[SevenNet-l3i5 (machine-learned potential)] ZnSiN2 in R3m (remark: without LO-TO splitting): highest zone-center phonon frequency = 1022 cm⁻¹
[PET-OMat-S (machine-learned potential)] ordered In0.5Al0.5P0.5Sb0.5 in P3m1 (remark: without LO-TO splitting): highest zone-center phonon frequency = 325 cm⁻¹
[MACE-MPA-0 (machine-learned potential)] MnGaSn in P4/nmm (remark: without LO-TO splitting): highest zone-center phonon frequency = 177 cm⁻¹
[EAM (force field)] FeCu in P4/mmm (remark: without LO-TO splitting): highest zone-center phonon frequency = 267 cm⁻¹
[PBE+D3(BJ)] ordered In0.5Ga0.5Se in R3m (remark: without LO-TO splitting): highest zone-center phonon frequency = 263 cm⁻¹
[MACE-MPA-0 (machine-learned potential)] LaErO3 in P3m1 (remark: without LO-TO splitting): highest zone-center phonon frequency = 477 cm⁻¹
[SevenNet-l3i5 (machine-learned potential)] Sr2HfSnO6 in I4/m (remark: without LO-TO splitting): highest zone-center phonon frequency = 775 cm⁻¹
[PET-OMAD-S (machine-learned potential)] NbW4 in I4/mmm (remark: without LO-TO splitting): highest zone-center phonon frequency = 231 cm⁻¹
[PBEsol] KMo2AgC2 in P-6m2 (remark: without LO-TO splitting): highest zone-center phonon frequency = 623 cm⁻¹
[PET-OMAD-S (machine-learned potential)] MoGaSi in P3212 (remark: without LO-TO splitting): highest zone-center phonon frequency = 348 cm⁻¹
[PBE+D3(BJ)] PtPBr in P3m1 (remark: without LO-TO splitting): highest zone-center phonon frequency = 377 cm⁻¹
[PET-MAD-S 1.6+D3(BJ) (machine-learned potential)] ordered Zr0.5Ti0.5PtSi in Pmn2_1 (remark: without LO-TO splitting): highest zone-center phonon frequency = 418 cm⁻¹
[MACE-MPA-0 (machine-learned potential)] TiWGe2Si2 in C2 (remark: without LO-TO splitting): highest zone-center phonon frequency = 356 cm⁻¹
[PET-MAD-S 1.6 (machine-learned potential)] Cd2AsCl in P3m1 (remark: without LO-TO splitting): highest zone-center phonon frequency = 222 cm⁻¹
[PBE] Zr3MoN4 in P-6m2 (remark: without LO-TO splitting): highest zone-center phonon frequency = 592 cm⁻¹
[PBE] LaB5C in P4mm (remark: without LO-TO splitting): highest zone-center phonon frequency = 1279 cm⁻¹
[PET-OMat-S+D3(BJ) (machine-learned potential)] BiSbI6 in R3 (remark: without LO-TO splitting): highest zone-center phonon frequency = 152 cm⁻¹
[PET-OMAD-S (machine-learned potential)] Pb4SnS3Te2 in I4mm (remark: without LO-TO splitting): highest zone-center phonon frequency = 203 cm⁻¹
[MACE-MPA-0 (machine-learned potential)] Mg4Zn3O7 in C2/m (remark: without LO-TO splitting): highest zone-center phonon frequency = 537 cm⁻¹
[SevenNet-l3i5 (machine-learned potential)] ordered Ga0.5Al0.5Sb in Pmc2_1 (remark: without LO-TO splitting): highest zone-center phonon frequency = 260 cm⁻¹
[PBEsol] KY2AgO4 in C2/m (remark: without LO-TO splitting): highest zone-center phonon frequency = 493 cm⁻¹
[SevenNet-l3i5 (machine-learned potential)] ScAlO3 in R3c (remark: without LO-TO splitting): highest zone-center phonon frequency = 683 cm⁻¹
[PET-MAD-S 1.6 (machine-learned potential)] HfTa2C3 in Immm (remark: without LO-TO splitting): highest zone-center phonon frequency = 605 cm⁻¹
[PET-OMat-S (machine-learned potential)] ZrMoN2 in P-6m2 (remark: without LO-TO splitting): highest zone-center phonon frequency = 558 cm⁻¹
[PET-MAD-S 1.6+D3(BJ) (machine-learned potential)] Bi2Sb4Se6Te3 in C2/m (remark: without LO-TO splitting): highest zone-center phonon frequency = 199 cm⁻¹
[MACE-MPA-0 (machine-learned potential)] TiSiN2O in Cc (remark: without LO-TO splitting): highest zone-center phonon frequency = 815 cm⁻¹
[PBEsol] NbMo2 in Fmmm (remark: without LO-TO splitting): highest zone-center phonon frequency = 240 cm⁻¹
[PET-OMAD-S (machine-learned potential)] ZrSiC2 in P63mc (remark: without LO-TO splitting): highest zone-center phonon frequency = 781 cm⁻¹
[MEAM (force field)] PdNi5 in C2/m (remark: without LO-TO splitting): highest zone-center phonon frequency = 288 cm⁻¹
[PET-MAD-S 1.6 (machine-learned potential)] Ca4PAsI2 in C2/m (remark: without LO-TO splitting): highest zone-center phonon frequency = 259 cm⁻¹
[EAM (force field)] FeCu4Al5 in C2/m (remark: doubtful: it relaxed to a cell whose proportions differ from the given one's by over 8%; without LO-TO splitting): highest zone-center phonon frequency = 307 cm⁻¹
[PET-OMAD-S+D3(BJ) (machine-learned potential)] ordered Sn0.5Ge0.5S0.5Se1.5 in Cm (remark: without LO-TO splitting): highest zone-center phonon frequency = 305 cm⁻¹